With ωB97M-V/SMD//B3LYP-D4 with 12 explicit outer waters plus a DLPNO-CCSD(T) correction found without them, we obtain for [NbOF(OH)<sub>2</sub>(H<sub>2</sub>O)<sub>2</sub>] = [NbOF(OH)<sub>3</sub>(H<sub>2</sub>O)]⁻ + H⁺ in aqueous solution (remark: the same calculation in ωB97M-V/SMD missed its lab check; the method's mean absolute error on like measurements is 1.9 log units) an acid ionization constant (pK_a) at 25 °C of 8.5. Calculations on an O atom (bonded to 2 In and 1 Zn; 3.69 Å from the defect) at interstitial H (charge -1; as a hydroxyl; nearest metals Zn at 2.7 Å, Ga at 2.7 Å, Zn at 2.7 Å, In at 2.8 Å and In at 3.0 Å) in In-Ga-Zn oxide (amorphous, 4:2:3 metal atomic ratio) with LAK on r²SCAN geometries (remark: such values missed their lab check; a learned potential made the glass; metals trap two of the electrons, and in HSE06 such forms are almost never as stable as charge +1; includes a lasting rearrangement of the glass) yield a ¹⁷O NMR quadrupolar coupling parameter C_Q of 4.38 MHz. With r²SCAN+rVV10, we obtain for a shorted capacitor of monoclinic (P21/c) HfO2 (001) between Si-ended CoSi2(001) electrodes (8 cation planes thick, clamped to the polar phase's lattice, twofold axis a along the polar phase's long axis, fluorite-type CoSi2 strained to fit the film, abrupt single-domain model, at the narrower of its two interfaces) (remark: not checked against measurements; the electrode is strained by up to 5.6%) an interlayer spacing between the last cation layer of the film and the first electrode layer of 2.61 Å, a rumpling of the electrode's first atomic plane of 0.14 Å, a Q<sub>Bader</sub>/A of the electrode's nearer half of 2.60 e/nm², an average net charge on the film's outermost oxygen atoms from Bader analysis of -1.48 e and a max. height of film O above the film's terminating cation layer of 0.99 Å. With optB88-vdW//rev-vdW-DF2, we obtain for the loss of one H atom from adsorbed CH<sub>2</sub>CCHCCH to the Al/Ni-terminated NiAl(110) surface, leaving CH<sub>2</sub>CCHCC* and H* (remark: the same calculation in rev-vdW-DF2 missed its lab check) an activation energy from the adsorbed reactant of 0.94 eV and a transition-state energy relative to the gas-phase reactant of -1.86 eV. Calculations on Cl–H bond scission in adsorbed HCl to give adatoms on nitrogen-precovered Rh(111) (6.0 N atoms/nm²) (1.01 nm² cell) with r²SCAN+rVV10//rev-vdW-DF2 (remark: the same calculation in rev-vdW-DF2 missed its lab check on clean surfaces' barriers; the layer rearranges into a lower form than its reference; the layer has a lower arrangement that the search missed; the slab's lower magnetic state isn't used) yield a reverse E<sub>a</sub> relative to isolated adsorbed products of 0.83 eV. With r²SCAN+rVV10, we obtain for H<sub>2</sub>O/Si(100)-(2×1)-F (one F bonded to each dimer atom) (coverage 0.85 per nm², intact) a surface deformation energy of 0.02 eV, an adsorbate deformation energy of 0.01 eV, an adsorbate-surface interaction energy relative to the deformed fragments of -0.63 eV, a non-local dispersion part of the adsorption energy of -0.13 eV, a ΔZPE of adsorption of 0.07 eV and a highest-frequency harmonic mode of the adsorbate of 3831 cm^-1. Calculations on Mn on Ga's site next to interstitial H in wurtzite GaN (P63mc) (charge +1, Cs symmetry, atom: the defect's H, with 1 N and 1 Mn as neighbours) with DFT (r2SCAN) yield a largest principal self-force constant with all other atoms frozen of 40.7 eV/Å², an on-site force constant along the intermediate principal axis (all other atoms fixed) of 1.80 eV/Å², an on-site force constant along the softest direction (all other atoms fixed) of 1.63 eV/Å² and an E<sub>ZP</sub>(H) − E<sub>ZP</sub>(D) in the harmonic approximation of 82 meV. Calculations on substitutional S on the Cu sublattice at the (211) twin boundary in θ-CuAl<sub>2</sub> (substituting for Cu 0.2 Å from the boundary plane, one solute atom per 0.74 nm²) with DFT (r2SCAN) (remark: not checked against measurements; the solute relaxes over 1 Å off that site) yield an E<sub>seg</sub> relative to a substitutional site in bulk CuAl<sub>2</sub> (negative if bound) of -0.50 eV. Calculations on the otherwise clean (10-10) surface of β-Si<sub>3</sub>N<sub>4</sub> at an adsorbed HCl coverage of 1.5 nm⁻² (1.32 nm² cell) with r²SCAN+rVV10 (remark: a rebuilt layer, which a real surface needn't reach; from a provisional projection) yield a ⟨ICOHP⟩ of intact Si–N back bonds, before modification, surface Si sites taking up 1 added Cl of -9.75 eV and an ICOHP_avg,after of retained Si–N back bonds for surface Si coordinated by 1 added Cl of -8.09 eV. Calculations on the elementary step CH<sub>3</sub>NH<sub>2</sub>* → CH<sub>2</sub>NH<sub>2</sub>* + H* on β-Mo<sub>2</sub>N(001) (Mo/N termination) with harmonic transition-state theory on rev-vdW-DF2 (remark: this method missed its lab check on barriers) yield a log10 of the rate constant of the forward reaction in s⁻¹ at 200 °C of 4.9, a log10 of the rate constant of the forward reaction in s⁻¹ at 300 °C of 6.1, a log10 of the rate constant of the forward reaction in s⁻¹ at 400 °C of 7.0 and a log10 of the reaction probability per incident gas molecule at 300 °C of 0.0. Calculations on polar orthorhombic (Pca21) HfO2 with Cr on 12.5% of the cation sites and compensating vacancies on 3.12% of the O sites (stress-free, one quasi-random Hf28Cr4O62 cell) with hybrid DFT (HSE06) (remark: not checked against measurements) yield a mean high-frequency relative permittivity of 4.45. With rev-vdW-DF2//r²SCAN+rVV10, we obtain for the reaction [C2H5O]* + Ru(tmm)(CO)3 → [C2H5O]Ru(tmm)(CO)2* + CO (Ru(tmm)(CO)3 = tricarbonyl(trimethylenemethane)ruthenium) at a full inhibitor layer of ethanol (bound by EtOH → C2H5O* + ½ H2; 5.9 per nm²), less one molecule per cell, on clean (110) surface of molybdenum (1.54 nm² cell) (remark: not checked against measurements; the reference layer relaxed to a lower form) a ΔE<sub>rxn</sub> (separated reactants → separated products) of -0.25 eV. Calculations on one Al atom filling a single Zr vacancy 4.6 Å beneath the Si-terminated (021) facet of ZrSi<sub>2</sub> (axes c < a < b) with BEEF-vdW on rescaled rev-vdW-DF2 geometries (remark: the same calculation in rev-vdW-DF2 missed its lab check on pure metals; metastable, as a structure with a displaced host atom lies lower) yield a substitution energy of Al for Zr relative to bulk Al and bulk Zr of 3.83 eV. With DFT (r2SCAN), we obtain for an O atom (neighbours Zn at 1.98 Å (which has 4 O), Zn at 1.99 Å (4 O), Zn at 2.03 Å (5 O), In at 2.08 Å (4 O); 1.53 Å from the defect) at an O vacancy (charge +1; the missing O was bonded to 1 In, 1 Ga and 2 Zn; nearest metals Ga at 1.8 Å, In at 2.0 Å, Zn at 2.1 Å, Zn at 2.1 Å and Zn at 3.5 Å) in In-Ga-Zn oxide (amorphous, 1:3:6 metal atomic ratio) (remark: not checked against measurements; a learned potential made the glass; this form is never the stable one in HSE06) a ¹⁷O a<sub>iso</sub> of -75.0 MHz, a principal ¹⁷O HFCC (smallest in magnitude) of -64.0 MHz, an oxygen-17 principal hyperfine parameter A of intermediate magnitude of -64.0 MHz and a principal ¹⁷O HFCC (largest in magnitude) of -96.0 MHz. With RPBE//r²SCAN+rVV10, we obtain for the etch step *PtF5 + *F → PtF6(g) (the Pt is an adatom, and takes F from the terrace) on Pt(111) with 0.9×10¹⁴ cm⁻² F adsorbed on the terrace (1.07 nm² cell) (remark: not checked against measurements; a higher saddle may lie on the way; a lower path may exist; its electronic state is in doubt; other bonds change too) an activation energy of 0.97 eV and a reverse barrier from the adsorbed products of 0.82 eV. Calculations on Ti incorporated at one Si lattice site in the uppermost plane of the Si-terminated (111) facet of C54 TiSi<sub>2</sub> (axes a < b < c, Ti relaxes off the site) with BEEF-vdW on rescaled rev-vdW-DF2 geometries (remark: the same calculation in rev-vdW-DF2 missed its lab check on pure metals; the clean surface is partly reconstructed) yield a substitution energy of Ti for Si relative to bulk Ti and bulk Si of 0.87 eV and an energy change on moving the impurity to this site from an equivalent site 4.4 Å below the surface of 0.07 eV. Calculations on the product complex of the gas-phase ligand exchange WF6 + Al(CH3)2Cl → WClF5 + Al(CH3)2F (singlet) with ωB97X-D3(BJ) yield a length of the W–F bond that is cleaved in the reaction of 2.11 Å, a Mayer bond order of the reaction's scissile W–F bond of 0.48, a length of the Al–Cl bond that is cleaved in the reaction of 3.63 Å, a Mayer bond order of the reaction's scissile Al–Cl bond of 0.00, a distance between the W and Cl atoms that become bonded in the reaction of 2.25 Å and a Mayer bond order for the tungsten–chlorine bond established in the course of the reaction of 1.28. Calculations on solid In(tBu)3 (molecular crystal, space group P21/c, 4 formula units per primitive cell) with r²SCAN+rVV10//rev-vdW-DF2 (remark: the same calculation in rev-vdW-DF2 missed its lab check on differences between like compounds) yield an E<sub>sub</sub> (no ZPE or thermal corrections) of 100.5 kJ/mol and an estimated sublimation enthalpy ΔH<sub>sub</sub> at 298 K (static ΔE<sub>sub</sub> − 2RT) of 95.5 kJ/mol. Calculations on atomic Cl adsorbed on bare RuO2(110) (coverage 0.85 per nm²) with vdW-DF2 (remark: the same calculation in r2SCAN+rVV10 missed its lab check) yield an adsorption energy, negative when adsorption is favourable of -2.54 eV and an E<sub>ads</sub> (vs. ½ Cl<sub>2</sub>) of -1.41 eV. Calculations on a chromium atom occupying an indium lattice site in InN with DFT (r2SCAN) yield a nearest-neighbour distance d<sub>NN</sub> of Cr (neighbour: N), charge +3 of 1.77 Å, a displacement of Cr from the lattice site in charge state +3 of 0.01 Å, a nearest-neighbour distance d<sub>NN</sub> of Cr (neighbour: N), charge +2 of 1.82 Å, a displacement of Cr from the lattice site in charge state +2 of 0.01 Å, a nearest-neighbour distance d<sub>NN</sub> of Cr (neighbour: N), charge +1 of 1.89 Å and a displacement of Cr from the lattice site in charge state +1 of 0.01 Å. Calculations on the gas-phase dissociative ionization e⁻ + Ni(dmap)2 → Ni(dmap) + dmap⁺ (rearranged) + 2 e⁻ (dmap: 1-dimethylamino-2-propoxo) with B2GP-PLYP-D3(BJ)//ωB97X-D3(BJ) (remark: not checked against measurements; spin-contaminated; an electronic state is unsure) yield a thermodynamic threshold energy at 0 K of 10.02 eV. Calculations on a (210) slab of AlPd (P2<sub>1</sub>3, #198) (outer planes as cut: Al/Pd/AlPd/AlPd at depths of 0.0/0.1/0.3/1.8 Å) with RPBE//rev-vdW-DF2 (remark: not checked against measurements) yield a work function φ of 4.10 eV. With rev-vdW-DF2, we obtain for the adsorbed Ta(CH<sub>3</sub>OH)(CH<sub>3</sub>O)<sub>2</sub>N species on the N-terminated (10-11) facet of ε-phase TaN a minimum adsorbate–surface Ta–N distance of 2.07 Å, a shortest adsorbate-surface Ta-Ta bond length of 2.75 Å, a minimum adsorbate–surface O–Ta distance of 2.10 Å, a minimum adsorbate–surface N–Ta distance of 2.03 Å, a maximum Ta-O bond length within the adsorbate of 2.28 Å and a maximum C-O bond length within the adsorbate of 1.45 Å. With rev-vdW-DF2, we obtain for the loss of one H atom from adsorbed HCHO to the Hf/N-terminated HfN(100) surface, leaving HCO* and H* (remark: the program warned about an electronic state) a transition-state C–H bond length for the bond being broken of 1.77 Å, a ν<sub>imag</sub> of the transition state (magnitude, slab frozen) of 772 cm^-1, a total net Bader charge of the adsorbed species in the TS geometry of -1.26 e and a ZPE difference between transition state and initial state of -0.16 eV.